DFT results

HSE06+D3(BJ) predicts that 1T-PtSe2 [P-3m1] (+1.8% shear strain between [1-100] and [11-20]) has a computed energy band gap of 0.00 eV. As measured, PtSe2 (1T, P-3m1) has a band gap of 0.62 eV (film, bilayer, scanning tunneling spectroscopy).
r²SCAN+D3(BJ) gives titanium diselenide [R-3m] (+2.4% equibiaxial strain in (0001), other strain components zero) a mean nearest-neighbour (NN) spacing of 2.568 angstrom, a smallest first-neighbour distance of selenium of 2.568 angstrom and a largest Se–ligand distance in the first coordination shell of 2.568 angstrom.
GGA-PBEsol predicts that In4AlP4Sb [Imm2] has an enthalpy of formation of -0.20 eV/atom.
MACE-MPA-0 (machine-learned potential) predicts that Fe3Cu2Co2 [C2/m] has a lowest zone-centre optic mode frequency (negative when imaginary) of 73.84 cm⁻¹.
r2SCAN meta-GGA gives ScTa6Nb2 [P-3m1] (+2% uniaxial strain along [11-20], other dimensions held) a mean nearest-neighbour (NN) spacing of 2.806 angstrom, a smallest first-neighbour distance of niobium of 2.734 angstrom and a largest Nb–ligand distance in the first coordination shell of 2.951 angstrom.
r2SCAN meta-GGA gives AgNi6Au [P4/mmm] (remark: doubtful: it includes the strain energy of another functional's geometry) an enthalpy of formation of 0.19 eV/atom.
HSE06 hybrid DFT gives La6Co2Pd [P-31m] (P-31m order with 67% unlike pairs) a DOS near EF (about ±0.4 eV) of 0.825 states/eV per atom.
DFT-LDA gives zinc metastannate [R32] a mean atomic volume of 11.2 Å³ per atom.
WC gives ordered AlAs0.75Sb0.25 [I212121] a mean atomic volume of 24.3 Å³ per atom.
r2SCAN meta-GGA predicts that Nb3SnC [Cmcm] (+3% biaxial strain in the (100) plane) has a lattice constant a of 3.186 angstrom, a unit-cell edge length b of 11.78 angstrom, a length of lattice vector c of 8.882 angstrom, a density ρ of 8.157 g cm⁻³, a mean nearest-neighbour (NN) spacing of 2.335 angstrom and a smallest first-neighbour distance of niobium of 2.169 angstrom.
SCAN0 predicts that chromium(II) oxide [P42/mmc] (-2.4% equibiaxial strain in (001), other strain components zero) (remark: doubtful) has a computed energy band gap of 4.30 eV.
HSE06 hybrid DFT predicts that AgHgInTe3 [Cc] (remark: doubtful: it includes the strain energy of another functional's geometry) has a total energy with respect to the Cm configuration with 71% unlike-atom pairs of -1.759 meV per atom.